Calculated properties

[r2SCAN+rVV10] densified vitreous SiO2, one HF molecule, at the transition state in the bottleneck of one simulation cell, within a ring of 10 Si and 10 O, centered 1.78 Å from the nearest atom of the unperturbed glass, shortest contact H···O 1.57 Å (remark: the glass is a bond-switching model): molecular Bader charge = -0.05 e, bond length of the molecule = 0.961 Å, largest single-atom displacement of the glass network = 0.60 Å, strain energy of the glass network = 0.61 eV